DFT results

[r2SCAN] Ag6Se2S [C2/c]: electron density-of-states effective mass = 0.38 m_0, effective DOS Nc (T = 300 K) = 5.8e+18 cm⁻³, gap to the next-higher conduction band = 0.45 eV, hole mass = 0.42 m_0, DOS effective mass m*_DOS (holes) = 0.49 m_0, effective density of states in the valence band at room temperature = 8.7e+18 cm⁻³